First-principles data

crystal	space group	case	method	remark	result
Al3 Sc3 Si2 Zn1(10-10)	P-62m	5.8 Å film	HSE06	doubtful: it includes the strain energy of another functional's geometry	specific surface energy 1.3 J m-2
Co1 Ge1 Sc1(10-10)	P-62m	22.0 Å film	PBEsol	-	mean NN distance 2.505 angstrom; separation of the film's two opposite outermost atomic planes 20.91 angstrom; minimum interatomic distance 2.346 angstrom
D022 WNi3(100)	-	5.3 Å film	HISS+SOC	-	work function Φ 4.8 eV
Pt1 S3 Te1 Zr1	P3m1	neutral Te vacancy (V_{Te}), 24-atom cell	HSE06	-	calculated widest band gap in the vicinity of the Fermi level 0.272 eV; calculated energy separation between the highest filled and lowest empty states 0.272 eV
Ag1 Au3	Cmmm	Cu substitutional on Ag (Cu_{Ag}), 1 in 8	PBEsol	-	substitution energy 0.2 eV
B1 Na1 O4 Ti1	I-4	Cd substitutional on B (Cd_{B}), 1 in 5	PBEsol	-	substitution energy 6.3 eV
Zr4GaSnN2	P-6m2	neutral N vacancy, 32-atom cell, from the pure elements	optB88-vdW	doubtful: it includes the strain energy of another functional's geometry	energy of formation 4.6 eV
Ge3 O1 Y5	P63/mcm	La substitutional on Y (La_{Y}) (8-fold site), 1 in 20	r2SCAN+SOC	doubtful: it includes the strain energy of another functional's geometry	substitution energy 0.6 eV